Calculated properties

crystal, case, theory, remark, change in adsorption energy relative to the clean surface (positive = weaker binding) [eV]
HCO adsorbed on the MeCp-precovered Ir(211) surface (1.6 MeCp/nm²), in-plane cell area 1.82 nm², rev-vdW-DF2, this method missed its lab check on clean surfaces; the clean surface's cell may differ in width, 0.00